Calculated properties

HSE06 hybrid DFT predicts that a neutral oxygen monovacancy (V_O) (4-fold site) in Hf3SiO8 (P-43m, No. 215) (48-atom supercell) has a computed widest gap near the Fermi level of 3.597 eV and a computed gap between filled and empty levels of 3.597 eV.

rev-vdW-DF2 predicts that a neutral Pt-on-Se antisite (site 2 of 3) in PtSSe (P3m1) (36-atom cell, from the pure elements) has a formation energy of 0.91 eV.